Calculated properties

Q: What does ωB97X-D3(BJ) give for the gas-phase abstraction TS for SiH2Cl2 + O → SiHCl2 + OH (on the S = 1 surface)?
A: The r_Si–H (breaking bond) is 1.57 Å, the order of the breaking silicon-hydrogen bond from Mayer analysis is 0.70, the interatomic distance R(O-H) of the incipient bond is 1.40 Å and the forming-bond O-H Mayer BO is 0.30.

Q: What does B3LYP-D4/C-PCM give for the intermediate in the aqueous cleavage of the Si-H bond of Si(OH)3-H by water (3 further explicit waters, in pure water, associative path; at this point: adduct)?
A: The silicon–hydrogen separation along the bond to the leaving group is 1.536 Å.

Q: What does B3LYP-D4/C-PCM give for the first transition state in the aqueous cleavage of the Si-H bond of Si(GeH3)(OH)2-H (a cluster model of SiGe) by water (3 further explicit waters, in pure water, associative path; at this point: Si-O forms and 2 H transfers)?
A: The silicon–hydrogen separation along the bond to the leaving group is 1.495 Å, the abs(ν_imag) is 666 cm-1, the silicon–oxygen separation along the forming bond is 1.799 Å and the angle of the bond being formed to the leaving-group bond is 91 deg.

Task: estimate the B3LYP-D4/C-PCM result for the second transition state in the aqueous oxidation of the Si-H bond of Si(GeH3)3-H (a cluster model of SiGe) by HO2⁻ (3 further explicit waters, etchant at 1 mol/L, multistep oxidation; at this point: H-O forms, Si-H breaks and O-O breaks).
Answer: silicon–hydrogen separation along the bond to the leaving group 1.583 Å and abs(ν_imag) 682 cm-1

Task: estimate the ωB97X-D3(BJ) result for gaseous SiH2(iBu)⁺ (singlet, cation of: dihydrido(isobutyl)silicon).
Answer: distance from central Si to ligand H 1.470 Å, distance from central Si to ligand C 1.804 Å, θ_C-Si-H 120 deg and θ_H-Si-H 119 deg

Q: What does ωB97X-D3(BJ) give for the vapor-phase oxidative addition (OA) step Ru(CH2CHCHCH2)(CO)2 + SiH4 → RuH(CH2CHCHCH2)(SiH3)(CO)2 (remark: the bond is only partly broken in the product)?
A: The product Si-H distance for the bond that was broken is 1.92 Å, the Mayer bond order of the broken Si-H bond in the product is 0.30, the product Ru-Si bond length (bond formed by the reaction) is 2.41 Å, the MBO(Ru–Si) for the new bond in the product is 0.73, the product Ru-H bond length (bond formed by the reaction) is 1.64 Å and the MBO(Ru–H) for the new bond in the product is 0.59.

Q: What does ωB97X-D3(BJ) give for the product complex of the gas-phase ligand exchange SiH2Cl2 + Al(N(CH3)2)3 → SiHCl2N(CH3)2 + AlH(N(CH3)2)2 (S = 0)?
A: The scissile Si–H bond distance is 3.65 Å, the Mayer bond order for the silicon–hydrogen bond that undergoes cleavage in the reaction is 0.00, the scissile Al–N bond distance is 1.98 Å, the Mayer bond order for the aluminum–nitrogen bond that undergoes cleavage in the reaction is 0.59, the Si–N separation for the bond created by the reaction is 1.84 Å and the silicon-nitrogen bond order from Mayer analysis for the bond that the reaction forms is 0.84.

Task: estimate the B3LYP-D4/C-PCM result for the intermediate in the aqueous cleavage of the Si-H bond of Si(SiH3)3-H (a cluster model of silicon) by water (helped by ethylenediamine) (3 further explicit waters, etchant at 1 mol/L, associative path; at this point: adduct).
Answer: silicon–hydrogen separation along the bond to the leaving group 1.497 Å, new Si–O bond length 1.846 Å and angle subtended at the central atom by the added group and the leaving group 92 deg

Task: estimate the B3LYP-D4/C-PCM result for the first intermediate in the aqueous cleavage of the Si-H bond of Si(AsH2)(SiH3)(OH)-H (a cluster model of silicon with arsenic) by OH⁻ (3 further explicit waters, etchant at 1 mol/L, associative path; at this point: adduct).
Answer: silicon–hydrogen separation along the bond to the leaving group 1.489 Å

Q: What does B3LYP-D4/C-PCM give for the third transition state in the aqueous cleavage of the Si-H bond of Si(BH3⁻)(SiH3)(OH)-H (a cluster model of silicon with boron) by OH⁻ (3 further explicit waters, etchant at 1 mol/L, associative path; at this point: H transfer) (remark: continuum solvation is poor at so high a charge)?
A: The silicon–hydrogen separation along the bond to the leaving group is 3.355 Å and the abs(ν_imag) is 1301 cm-1.

Q: What does ωB97X-D3(BJ) give for the transition state of the gas-phase oxidative addition Ir(acac)(cod) + SiH4 → IrH(SiH3)(acac)(cod) (singlet path; acac: acetylacetonate, cod: 1,5-cyclooctadiene)?
A: The r_Si–H (breaking bond) is 1.54 Å, the order of the breaking silicon-hydrogen bond from Mayer analysis is 0.77, the interatomic distance R(Ir-Si) of the incipient bond is 2.90 Å, the forming-bond Ir-Si Mayer BO is 0.20, the interatomic distance R(Ir-H) of the incipient bond is 1.86 Å and the forming-bond Ir-H Mayer BO is 0.19.

Q: What does B3LYP-D4/C-PCM give for the second transition state in the aqueous cleavage of the Si-H bond of Si(OSiH3)3-H (a cluster model of silicon's native oxide) by OH⁻ with N(CH3)4⁺ (3 further explicit waters, etchant at 1 mol/L, its parts already together, associative path; at this point: Si-H breaks)?
A: The silicon–hydrogen separation along the bond to the leaving group is 2.273 Å and the abs(ν_imag) is 280 cm-1.

Task: estimate the B3LYP-D4/C-PCM result for the first transition state in the aqueous cleavage of the Si-H bond of Si(GeH3)2(OH)-H (a cluster model of SiGe) by HF2⁻ (3 further explicit waters, etchant at 1 mol/L, associative path; at this point: Si-F forms).
Answer: silicon–hydrogen separation along the bond to the leaving group 1.487 Å, abs(ν_imag) 102 cm-1, silicon–fluorine separation along the forming bond 2.127 Å and angle of the bond being formed to the leaving-group bond 81 deg

Task: estimate the ωB97X-D3(BJ) result for gaseous SiH2ClBr⁻ (doublet, anion of: bromochlorosilane).
Answer: distance from central Si to ligand H 1.489 Å, Si–Cl distance 2.265 Å, Si–Br distance 2.507 Å, θ_Br-Si-Cl 163 deg, θ_Br-Si-H 94 deg and θ_Cl-Si-H 96 deg

Q: What does ωB97X-D3(BJ) give for the transition state of the gas-phase ligand exchange SiH2Cl2 + Al(C2H5)3 → SiHCl2CH2CH3 + AlH(C2H5)2 (singlet path)?
A: The r_Si–H (breaking bond) is 1.61 Å, the order of the breaking silicon-hydrogen bond from Mayer analysis is 0.52, the r_Al–C (breaking bond) is 2.13 Å, the order of the breaking aluminum-carbon bond from Mayer analysis is 0.53, the interatomic distance R(Si-C) of the incipient bond is 2.17 Å and the forming-bond Si-C Mayer BO is 0.59.

Task: estimate the ωB97X-D3(BJ) result for the gas-phase ligand exchange Si(CH3)3(N(CH3)2) + BH3 → SiH(CH3)3 + BH2N(CH3)2.
Answer: r_Si–H (new bond in product 1) 1.49 Å, MBO(Si–H) for the new bond in the first product 0.94, first product's Hirshfeld charge on silicon 0.36 e, d(B–N) of the new bond in the second product 1.39 Å, BO_Mayer(B–N) of the new bond in product 2 1.45 and Hirshfeld partial charge q(B) in the second product 0.10 e